Within HSE06, Cd3Be5S4Se4 (P3m1) (at 8 GPa) is found to have a change in volume of -9.364 %.